[DFT (r2SCAN)] Zr3VIn2C2 (P3m1): formation energy = -0.7 eV/atom
[DFT (PBEsol)] lithium beryllium arsenide LiBeAs (P63mc): elastic constant C13 = 24.64 GPa, elastic constant C33 = 147.1 GPa, elastic constant C44 = 64.75 GPa, Poisson's ratio (Hill average) = 0.165, longitudinal speed of sound in a polycrystal = 6.427 km/s, transverse speed of sound in a polycrystal = 4.070 km/s
[r2SCAN+rVV10] lead tin selenide PbSnSe2 (R3m), two-dimensional (2D) nanosheet, 2-layer stack: cleavage energy = 1.1 J/m2
[r2SCAN+rVV10] nickel silicide Ni3Si4 (C2/m): density of states within about 0.2 eV of the Fermi level = 0.312 states/eV per atom
[DFT (PBEsol)] Mg2Zn3S2Te3(11-20) (R3m), 6.3 Å thin film: surface energy = 0.4 J/m2
[DFT (PBEsol)] cadmium aluminum indium oxide Cd2AlIn3O8 (R-3m): formation energy = -1.7 eV/atom
[N12] Hf2CrSi2 (P4/mbm), W substituting for Cr, 1 in 6: substitution energy = -0.3 eV
[r2SCAN+rVV10] ScNiCu (Cmcm), (100) surface, 5.9 Å film: density of states within about 0.2 eV of the Fermi level = 0.580 states/eV per atom
[rev-vdW-DF2] tetragonal bismuth(III) oxychloride (P4/nmm): formation energy = -1.5 eV/atom; vs lab value: formation enthalpy -369 kJ/mol (tetragonal)
[DFT (PBEsol)] InAl2P2As (I-4m2): hole mass (harmonic mean over directions) = 0.246 m_e, shear modulus (Hill average) = 38.69 GPa, Young's modulus (Hill average) = 99.07 GPa, elastic constant C11 = 135.3 GPa, elastic constant C12 = 33.22 GPa
[DFT (LDA)] tetragonal Na3SbS4 (P-421c), (001) surface, 10.8 Å film (remark: doubtful: it includes the strain energy of another functional's geometry): surface energy = 0.4 J/m2
[DFT (PBEsol)] Nb8InHgAl2C4 (Imm2): density of states within about 0.4 eV of the Fermi level = 0.415 states/eV per atom, energy of mixing from Nb4HgAlC2 and Nb4InAlC2 in the P-6m2 structure = -2.240 meV/atom